Calculations on PbCoF8 (No. 65) with r2SCAN+U yield a volume per atom of 13.3 A^3/atom. With r²SCAN, we obtain for NbMnH7 (No. 15) a magnetic moment of 0.00 μB per atom. With r²SCAN, we obtain for CaCu4Mn3O12 (No. 204) an E_form of -1.38 eV atom⁻¹. Calculations on LuTaN (No. 129) with r²SCAN yield a magnetic moment of 0.00 μB per atom. With r²SCAN, we obtain for KOsO3 (No. 166) a theoretical bandgap energy of 0.72 eV. Calculations on ferric chloride (FeCl3) (No. 167) (transition: Néel) with r2SCAN+U fit to orders, mean field yield a Néel temperature in the mean-field approximation from a fit to the energies of magnetic configurations of 485 K. With GGA-PBE, we obtain for Hf2TaB6 (P6/mmm) a volume per atom of 9.7 A^3/atom. Calculations on Rb5OI2Br (P4mm) with r2SCAN+rVV10 yield an E_form of -1.58 eV atom⁻¹.